DFT-PBEsol predicts that PbSnGe2 in Pmm2 has a cell volume per atom of 30.0 Å^3/atom.